First-principles data

formula; system; functional; remark; transition-state energy (relative to the separated reactants) [eV]; activation barrier (from the adsorbed state) [eV]
low-cristobalite SiO2(101) carrying 4.9 single (non-geminal) silanols per nm²; "reaction O-H* + Ru(EtCp)2 → O-Ru(EtCp)* + EtCpH (Ru(EtCp)2 = bis(ethylcyclopentadienyl)ruthenium) at a full inhibitor layer of (dimethylamino)trimethylsilane (bound by SiMe3(NMe2) + H* → SiC3H9* + C2H7N; 2.5 per nm²), in-plane cell area 1.63 nm²"; optB88-vdW//r²SCAN+rVV10; "not checked against measurements; a higher saddle may lie on the way"; 2.80; 3.64